Simulation summary

V4MnMo3 [No. 123], P4/mmm-ordered, unlike-pair fraction 33%
functional: PET-OMat-S (machine-learned potential)
relative energy E_rel (reference: Im-3m ordering): -3.771 meV per atom